Simulation summary

With r2SCAN+rVV10, we obtain for a (103)-oriented tetragonal Sr4As2O surface in I4/mmm (terminated by half a plane of Sr over As, from the bulk band edges) an E_vac − E_CBM of 0.54 eV.
With r2SCAN+rVV10, we obtain for a (001)-oriented orthorhombic ordered BaSe0.8S0.2 surface in Immm (terminated by half a plane of BaS over BaSe) an average surface stress (f_xx + f_yy)/2 (positive in tension) of 0.3 N/m.
Calculations on a (10-10)-oriented hexagonal Co7Ge4 surface in P-6m2 (terminated by CoGe2 over Co2Ge2 and, on the other side, terminated by 4 Co over Co2Ge2) with r²SCAN yield a surface energy γ̄ (mean of top and bottom surfaces) of 1.67 J m-2 and a tensile surface stress averaged over both faces and all in-plane directions of 2.2 N/m.
With HSE06, we obtain for Zn on Sn's site next to a vacancy of O in rutile SnO2 in P42/mnm a pair binding energy for Fermi energy at mid-gap (energy released on pairing) of 2.60 eV, a pair binding energy for Fermi energy at the conduction band edge (energy released on pairing) of 1.79 eV and a pair binding energy for neutral pair from neutral constituents (energy released on pairing) of 5.26 eV.
Calculations on monoclinic CuSi2P3 in Cc with r2SCAN with HSE06 band edges yield a p-type Fermi-level pinning energy relative to the valence band maximum of -0.49 eV and an n-type doping limit (E_CBM − E_F) of -0.38 eV.
With r2SCAN with HSE06 band edges, we obtain for Cu incorporated on the Zn sublattice in orthorhombic ZnSeO3 (zinc selenite) in Pnma (at the defect's most favorable μ limit) a ΔH_f (E_F = E_VBM + E_g/2) of 0.26 eV.
Calculations on monoclinic La15GdO24 in C2 with r²SCAN yield a shortest Gd–O bond length of 2.32 Å and a shortest La–O bond length of 2.40 Å.
Calculations on In incorporated on the Cd sublattice in rhombohedral ordered CdSe0.2S0.8 in R3m (at (0, 0, 0) on Wyckoff site 3a, growth optimized to form this defect) with r2SCAN+rVV10 with HSE06 band edges yield a formation energy at the VBM for charge state +1 of -1.37 eV and a formation energy at the VBM for charge state 0 of 0.32 eV.
Calculations on orthorhombic Ca2As in Cmcm with r2SCAN+rVV10 yield a calculated minimum direct energy gap of 0.61 eV.
Calculations on dilute B incorporated on the Si sublattice in hexagonal tantalum disilicide with r²SCAN yield a dissolution enthalpy under solute-saturated conditions of 1.85 eV and a change in volume on solute incorporation of -5.6 Å³ per solute atom.
Calculations on the (0001) surface of CaCrTeO6 in P-31c (ending in half a plane of Ca over 3 O) with r²SCAN yield a magnetization integrated within the sphere around each topmost Cr atom of 1.61 μ_B.
With HSE06, we obtain for a (110)-oriented monoclinic CaMgGe2O6 surface in C2/c (terminated by O over Ca, from the bulk band edges) an E_vac − E_CBM of 2.76 eV.
With r²SCAN, we obtain for a (001)-oriented tetragonal YScCu2As4 surface in P4mm (terminated by half a plane of As over Sc and, on the other side, terminated by half a plane of As over Y) a surface energy γ̄ (mean of top and bottom surfaces) of 0.95 J m-2 and a tensile surface stress averaged over both faces and all in-plane directions of 0.6 N/m.
With r2SCAN with HSE06 band edges, we obtain for N incorporated on the O sublattice in monoclinic BaW2TeO9 in P2_1 (on the 2a site, fractional coordinates 0.21, 0.68, 0.06) an E_ZPL (electron capture, initial charge 0) of 2.84 eV, a Franck-Condon shift d_FC for capture of an electron by a center of charge 0 of 1.15 eV, a mean phonon energy E_ph for capture of an electron by the 0 charge state of 55 meV, a lower bound on the electron–phonon coupling strength (Huang–Rhys S) for electron capture at defect charge 0 of 20.9, a classical ΔE_b for nonradiative electron capture at charge 0 of 0.62 eV and an emission peak energy for radiative electron capture in charge state 0 of 1.69 eV.
With r2SCAN with HSE06 band edges, we obtain for interstitial O in trigonal ordered Mg0.5Zn0.5O in P3m1 (remark: further charges may be stable) a (1+/0) level relative to the valence band maximum of 0.79 eV, a donor ionization energy (1+/0) of 2.75 eV, a (0/2-) level relative to the valence band maximum of 2.87 eV and a (0/2-) level's depth below the conduction band minimum of 0.67 eV.
With r²SCAN, we obtain for a (100)-oriented surface of tetragonal NdB4 (neodymium tetraboride) in P4/mbm (terminated by NdB over B) a surface formation energy of 2.42 J m-2.
Calculations on a neutral O vacancy in Ba4Nb14O23 in Cmmm (site 4h at 0.34 0 0.5, O-rich) with r²SCAN yield a ΔE_f of 6.07 eV.
With r2SCAN with HSE06 band edges, we obtain for In on Ta's site in InTa(PO4)2(SO4) in Cc (remark: further charges may be stable) a (1-/2-) level relative to the valence band maximum of 2.30 eV and a (1-/2-) level's depth below the conduction band minimum of 2.75 eV.
With r2SCAN with HSE06 band edges, we obtain for the Y vacancy in orthorhombic Y2S3 (yttrium sulfide) in Pnma (Wyckoff 4c, x = 0.19, y = 0.25, z = 0.5, in the chemical potential limit that most favors the defect) (remark: further charges may be stable) a ΔH_f (E_F = E_VBM + E_g/2) of 2.07 eV.
With r2SCAN with HSE06 band edges, we obtain for the Ba vacancy in orthorhombic BaP10 in Cmc2_1 (at the defect's most favorable μ limit) (remark: further charges may be stable) a formation energy at the VBM for charge state 0 of 3.13 eV, a formation energy at the VBM for charge state -1 of 3.30 eV and a formation energy at the VBM for charge state -2 of 3.67 eV.
Calculations on a randomly mixed alloy of YSi0.5Co0.5 in Cmcm with r²SCAN yield a site-averaged size of the atomic-sphere spin moment on yttrium of 0.06 μ_B and a site-averaged size of the atomic-sphere spin moment on cobalt of 1.42 μ_B.
With r2SCAN+rVV10, we obtain for rhombohedral BiGaO3 in R-3 a single-layer electron affinity of 0.94 eV, a layer thickness between outermost atomic planes of 4.15 Å, a lattice strain on going from bulk to free-standing monolayer of -0.7 %, an interlayer spacing in the crystal of 6.36 Å and a closest interlayer contact distance of 3.61 Å.
Calculations on a (0001)-oriented hexagonal Ca2RhAl3 surface in P6_3/mmc (terminated by half a plane of Rh over Ca) with r²SCAN yield a surface formation energy of 1.27 J m-2.
With r2SCAN with HSE06 band edges, we obtain for Pd on Pt's site in MgPdPt2O6 in Cmmm (remark: further charges may be stable) a 300 K emission peak width (FWHM) for capture of a VBM hole by the -1 charge state of 0.29 eV.